formula, system, theory, remark, "transition-state energy relative to that on the clean surface, both referenced to the gas phase [eV]"
SiH(CH₃)₃(ads) → Si(CH₃)₃(ads) + H(ads) on Ru(0001) at a CH₃ precoverage of 5.9 nm⁻², slab area 1.02 × 10⁻¹⁴ cm² per cell, rev-vdW-DF2, this method missed its lab check on clean surfaces' barriers; the clean surface's value is doubtful, 0.03